DFT results

The initial uptake of bis(ethylbenzene)molybdenum after the inhibitor ethanol (100 Pa; a full layer wherever it stays) on bare Mo(110) vs. amorphous Si3N4 (4.3 nm⁻² NH2, 4.3 nm⁻² NH) (precursor pressure at the surface 10 Pa) was studied in transition-state theory on r²SCAN+rVV10 (no better than guessing on published processes) (remark: this method missed its lab check on sticking probabilities; first steps on ideal surfaces, not a film's selectivity; one patch of a glass that a learned potential made; the slab has a lower form; this approach missed its lab check on selectivity; uptake on Mo(110) is rough; uptake on Si3N4 is rough), where its log10 of the ratio of the uptake rate on Mo(110) to that on Si3N4 at 150 °C equals 7.6, its log10 of the ratio of the uptake rate on Mo(110) to that on Si3N4 at 250 °C equals 6.3 and its log10 of the ratio of the uptake rate on Mo(110) to that on Si3N4 at 350 °C equals 5.4.